{"compound": "one Sc atom on a substrate-free 1T-TiS2 single layer with an isolated S vacancy in the upper atomic plane of S", "method": "HSE06+rVV10 on r2SCAN+rVV10 geometries", "remark": "the same calculation in r2SCAN+rVV10 missed its lab check; a lower state that displaces an atom of the sheet isn't counted", "binding strength at the deepest site, measured from the isolated atom (positive if bound) [eV]": 5.42, "energy of the most strongly bound site measured from the adatom state on the pristine sheet [eV]": 0.05}